DFT results

When TaW₂Mo₃ [Pm] is calculated with LDA (remark: doubtful: it includes the strain energy of another functional's geometry), the formation energy is -0.06 eV atom⁻¹.